Calculated properties

* cubic ordered In0.25Al0.75As in No. 215, silicon on the aluminum site: hybrid DFT (HSE06) (remark: further charges may be stable) transition level above valence band (+1/-1) 2.08 eV, transition level below conduction band (+1/-1) 0.10 eV
* monoclinic TmRbP4O12 in No. 14, vacancy on the rubidium sublattice: r2SCAN with HSE06 band edges (remark: further charges may be stable) emission width at 300 K (electron capture at charge 0) 0.89 eV